formula	space group	case	functional	remark	electron affinity (EA) [eV]
Tm2(C2O4)3·6H2O(112) surface	P-1	2 O termination above H, from the bulk band edges	HSE06	4f levels left out	2.69
ZnBeTe2(110) surface	I-42d	Te termination above ZnBe, from the bulk band edges	r2SCAN+rVV10	-	3.11
LaNiSb(111) surface	F-43m	half a layer of La termination above Sb, from the bulk band edges	r2SCAN	-	1.55
Ta2Co2AlSb(001) surface	I-42d	half a layer of Co termination above Ta2AlSb, from the bulk band edges	r2SCAN	-	3.09
BiCuW2O8(101) surface	P-1	O termination above O and O, from the bulk band edges	r2SCAN	-	4.19
Ba3CaRuO6(10-11) surface	R-3c	O termination above BaCa, from the bulk band edges	HSE06	-	0.93
MgZnCoF6	P-31c	(10-10) surface, ending in ZnCoF4 over Mg2F4, from the bulk band edges	r2SCAN+U	-	2.42
Ba3P2(110) surface	Ia-3	P termination above 2 Ba, from the bulk band edges	r2SCAN+rVV10	-	1.88
Ge5Si11	P1	(001) surface, ending in half a plane of Ge over Si, Ge and Si, from the bulk band edges	r2SCAN	-	4.21
ordered In0.2Al0.8Sb(010) surface	Imm2	AlSb termination above AlSb and InSb, from the bulk band edges	HSE06	-	3.45
Ag2Pd(NO2)4	P21/c	(001) surface, ending in O (out of AgN2O) over O, AgN2 (out of AgN2O) and 3 O, from the bulk band edges	HSE06	-	3.95
ZnMnSnF6	P-31c	(10-12) surface, ending in 2 F over F, from the bulk band edges	r2SCAN+U	-	2.90
C12H6KN4O2S	P21/m	(001) surface, ending in H over H and C, from the bulk band edges	HSE06	-	3.15
Zr(SO4)2	Pnma	(001) surface, ending in half a plane of O over O, SO2, O, Zr, S, O, 2 O, 2 O, O, S, Zr, O, SO2, O and 2 O, from the bulk band edges	r2SCAN	-	4.45
Sb3AsSe6(10-1) surface	P2_1/m	Se termination above As, Se and Sb, from the bulk band edges	r2SCAN+rVV10	-	4.75
SrCaNi(PO4)2(001) surface	P-1	Ni termination above O, from the bulk band edges	r2SCAN+U	-	2.32